Q: What does r²SCAN give for interstitial He in RuSi (Pm-3m) (most stable site, He next to 1 Si and 1 Ru)?
A: The shortest He-Si distance is 1.53 Å, the shortest He-Ru distance is 1.84 Å and the distance of He from the nearest ideal Si site is 0.98 Å.